According to GGA-PBEsol, the neutral Zn vacancy (V(Zn)) in tetragonal BaZn2Ga6 [P4/mmm, no. 123] (36-atom cell, from the pure elements) has a defect formation energy of 0.77 eV.
At the HSE level, the neutral vanadium vacancy (Vac(V)) in cubic V6IrGa [Pm-3, no. 200] (32-atom cell, from the pure elements) (remark: doubtful: it includes the strain energy of another functional's geometry) shows a defect formation energy of 3.20 eV.
According to HSE, the neutral K vacancy (V(K)) (12-fold site) in tetragonal K3Cu2F7 [I4/mmm, no. 139] (24-atom cell, from the pure elements) (remark: doubtful: it includes the strain energy of another functional's geometry) has a defect formation energy of 5.12 eV.
At the r²SCAN level, the neutral Te vacancy (V(Te)) (next to 1 In, 2 La and 3 Sr) in monoclinic Sr2LaInTe4 [P2/m, no. 10] (32-atom cell, from the pure elements) shows a defect formation energy of 4.35 eV.
According to r²SCAN, the neutral K vacancy (V(K)) (12-fold site) in tetragonal K3NiO2 [P42/mnm, no. 136] (24-atom cell, from the pure elements) has a defect formation energy of 0.54 eV.
According to r2SCAN+rVV10, the neutral Ca vacancy (V(Ca)) (next to 10 Ag and 8 Zn) in orthorhombic Ca2Ag5Zn5 [Pmmm, no. 47] (24-atom cell, from the pure elements) has a defect formation energy of 2.79 eV.
At the SevenNet-0+D3(BJ) (machine-learned potential) level, the neutral Sn vacancy (V(Sn)) (site 2 of 2) in trigonal Ca9Sn3O2 [P-3m1, no. 164] (28-atom cell, from the pure elements) shows a defect formation energy of 3.15 eV.
At the HSE level, a neutral Al-on-Co antisite in CoAl3 [P63/mmc] (32-atom cell, Al-rich) (remark: doubtful: it includes the strain energy of another functional's geometry) shows a defect formation energy of 2.65 eV.